When tetragonal AgSc$_{4}$AlSe$_{8}$ in No. 111 is calculated with GGA-PBEsol, the volume is 27.5 Å3/atom.

When MnPtCu2 in P4/mmm is calculated with r²SCAN, the net magnetic moment μ is 1.17 μB/atom.

We ran v2-sregTM on hexagonal platinum ditelluride (PtTe$_{2}$) in No. 186 and found that its DOS within ~0.2 eV of E$_{F}$ is 0.334 states/eV per atom.

When tetragonal Ba$_{2}$CoLiN in No. 123 is calculated with PET-OMat-S (machine-learned potential) (remark: without LO-TO splitting), the highest phonon wavenumber at q = 0 (without LO–TO splitting) is 701 cm^-1.

When Cd3ZnS4 in R-3m (at 4 GPa) is calculated with r²SCAN, the volume is 18.5 Å3/atom.

We ran rSCAN on cubic AgAuSn in No. 216 and found that its volume is 22.5 Å3/atom.

When CuO2F in C2221 (-1% biaxial strain in the (001) plane) is calculated with HSE06+D3(BJ) (remark: doubtful), the calculated energy gap is 0.38 eV.

When MnNbO3 in R-3 is calculated with r²SCAN, the lattice constant a is 5.241 Å, the unit cell dimension c is 14.58 Å, the calculated density is 5.626 g/cm3 and the mean NN distance is 2.028 Å.

When tetragonal Mg$_{2}$SSe in No. 122 is calculated with vdW-DF2, the bulk modulus B is 48 GPa.

When monoclinic NbVB$_{6}$ in No. 8 (at the lattice parameters of MnVB$_{6}$) is calculated with GGA-PBEsol, the DOS within ~0.2 eV of E$_{F}$ is 0.152 states/eV per atom.

We ran PET-OMAD-S+D3(BJ) (machine-learned potential) on monoclinic Li$_{2}$AgTaSeS$_{3}$ in No. 8 (Cm chemical order, 100% hetero-pairs) and found that its volume is 24.7 Å3/atom.

When trigonal MgCd$_{2}$HgSe$_{4}$ in No. 156 is calculated with HSE, the calculated E$_{g}$^dir is 1.253 eV, the isotropic shear modulus μ (Hill approximation) is 16.29 GPa, the polycrystalline Young's modulus (Hill) is 44.08 GPa, the c$_{11}$ is 73.43 GPa, the c$_{12}$ is 42.21 GPa and the c$_{13}$ is 34.57 GPa.

We ran WC on monoclinic ZrTa$_{6}$C$_{7}$ in No. 12 ((001) in-plane biaxial strain of +3%, no out-of-plane cell relaxation) and found that its DOS within ~0.4 eV of E$_{F}$ is 0.319 states/eV per atom.

We ran GGA-PBEsol on cubic calcium oxide (CaO) in No. 221 and found that its hole eff. mass (directional harmonic avg.) is 0.701 m₀.

We ran HSE on tetragonal SnCl$_{2}$F in No. 139 (at 4 GPa) and found that its volumetric strain is -8.644 %.

We ran DFT-LDA on trigonal lithium hexafluoromolybdate(IV) (Li$_{2}$MoF$_{6}$) in No. 149 (-1.5% (0001) biaxial strain) and found that its net magnetic moment μ is 0.22 μB/atom.

When rhombohedral TiPt$_{2}$S$_{6}$ in No. 148 (at 6 GPa) is calculated with HSE06+D3, the volumetric strain is -13.18 %.

We ran SevenNet-0 (machine-learned potential) on AgZnAsO4 in I-4 and found that its c$_{44}$ is 22.25 GPa, its Poisson's ratio (Voigt–Reuss–Hill average) is 0.338, its polycrystalline longitudinal sound velocity is 3.806 km s⁻¹, its aggregate shear-wave velocity V$_{S}$ is 1.885 km s⁻¹ and its Debye temperature derived from elastic moduli is 252.2 K.

When Pt10FeNi in P2/m is calculated with r²SCAN (remark: not the ground state), the average distance from the Fe site to its 10 nearest neighbors is 2.676 Å.

We ran PET-OMat-S (machine-learned potential) on Pt3Fe2Co in Pmm2 and found that its bulk modulus B is 160 GPa.

We ran PET-OMat-S (machine-learned potential) on Al2PAs in P-3m1 and found that its bulk modulus B is 83 GPa.

When trigonal TiHfTaSe$_{6}$ in No. 156 is calculated with BEEF-vdW, the calculated energy gap is 0.00 eV.

We ran PBEsol+DMFT on tetragonal NbPdNO in No. 129 (at the lattice parameters of NbNiNO) and found that its largest persistent d-electron local moment in the paramagnet is 0.012 μ_B and its maximum short-time (τ = 0) d-shell moment is 0.677 μ_B.

When Nb4W in I4/m is calculated with r²SCAN, the volume is 17.5 Å3/atom.